DFT results

According to DFT (r2SCAN), ThNi2Si2 in I4/mmm has an energy of formation of -0.86 eV/atom.